Calculated properties

Cs1 S3 Ta1 [P6₃mc, no. 186] was studied in r²SCAN, where its lattice parameter a equals 7.417 Å, its c-axis lattice parameter equals 6.040 Å, its mass density equals 4.733 g/cm3, its average nearest-neighbor distance equals 2.593 Å and its mean bond length at the S site for 2-fold coordination equals 2.491 Å.

An ultrathin sheet of Ga1 In1 Te2 (two monolayers stacked with a 180° twist, tellurium above indium) was studied in PBE+D3(BJ), where its lattice parameter a equals 4.188 Å, its average nearest-neighbor distance equals 2.697 Å, its thickness d from the bottommost to the topmost atom equals 13.94 Å and its center-to-center interlayer distance equals 8.609 Å.

Within PBE+D3(BJ), a sheet of CdF2 (two layers, parallel, F over a deeper F) is found to have a lattice parameter a of 3.544 Å, an average nearest-neighbor distance of 2.280 Å, a thickness d from the bottommost to the topmost atom of 6.312 Å and a center-to-center interlayer distance of 4.297 Å.

Within PBE+D3(BJ), an ultrathin sheet of Bi2 Se2 Te1 is found to have a lattice parameter a of 4.198 Å, an average nearest-neighbor distance of 2.940 Å and a thickness d from the bottommost to the topmost atom of 7.318 Å.